Computed values

With r²SCAN+rVV10, we obtain for a substrate-free alpha-Al2O3 film (R-3c corundum) with (10-10) orientation and 8 layers of cations (indexed on a 4.8 × 4.8 × 13.0 Å cell, 2×1 cell, bare, doped with 2 Mg for Al and 1 O vacancy per 123 Å² cell, dopants in the second cation layer) (remark: not checked against measurements; includes a move of the O vacancy to the surface) a solution energy (taking up rock-salt MgO and giving off corundum) of 0.286 eV per Mg and a ΔE_vac(doped) − ΔE_vac(undoped) with ΔE_vac taken as dopant-side face minus far face of 0.10 eV.
With one-shot HSE06 on r²SCAN+rVV10 orbitals and geometries, we obtain for a free-standing (001) film of 6 cation layers cut from polar orthorhombic (Pca21) HfO2 (polar axis c, 1×2 cell, with 2 × (OH⁻ added on the positive face and H⁺ added on the negative face), doped with 1 Mg for Hf and 1 O vacancy per 52 Å² cell, dopants in the outermost cation layer at the polarization's positive face) (remark: not checked against measurements) a solution energy (taking up rock-salt MgO and giving off monoclinic HfO2) of 0.198 eV per Mg.